Calculated properties

monoclinic HfO2 (space group P21/c), interstitial Ir, net spin 2 μB at charge +5 and 1 μB at charge +4 by r2SCAN (remark: an unsure charge correction; one charge would lose its carrier to a band; such values missed their lab check) -> ħΩ (charge +5, +5/+4 configuration coordinate) 28 meV, reorganization energy in charge state +4, from the optimized geometry of charge state +5 0.81 eV, Huang–Rhys factor for lattice relaxation after the charge-state change +5 → +4, evaluated in charge state +4 21, ħΩ (charge +4, +5/+4 configuration coordinate) 30 meV, PL band width W(0 K) for electron capture by the +5 state 0.47 eV